Calculated properties

Crystal  Case  Functional  Remark  Result
vacancy on the hcp Ru(11-21) surface  ideal bulk termination  RPBE  not checked against measurements; this ideal face wouldn't be stable in equilibrium  formation energy E_f, bulk reference 0.14 eV
H atom adsorbed on Mo(110) at a CH2CHCH2 precoverage of 1.8 nm⁻²  in-plane cell area 1.12 nm²  RPBE//rev-vdW-DF2  the same calculation in rev-vdW-DF2 missed its lab check on clean surfaces  ΔE_f (vs. H2(g)) -0.63 eV; adsorption energy penalty vs. the clean surface (positive = weaker binding) -0.05 eV